First-principles data

r2SCAN meta-GGA run on IrNd3O7 (Pm, #6) finished: energy of formation = -2.80 eV/atom
r2SCAN+rVV10 run on K2NaLiSe2 (Ibam) finished: volume = 26.1 Å³/atom
r2SCAN meta-GGA run on AuCaSi (P63/mmc, #194) finished: interband ε2 (0.5 eV) = 5.7, interband ε2 (0.75 eV) = 5.4, interband ε2 (1 eV) = 13, interband ε2 (1.25 eV) = 27, interband ε2 (1.5 eV) = 24, interband ε2 (2 eV) = 8.9
HSE06 hybrid DFT run on C22H36N6NiO2S4 (P-1, #2) finished: computed least direct gap = 2.27 eV, computed band gap with spin-orbit coupling = 2.21 eV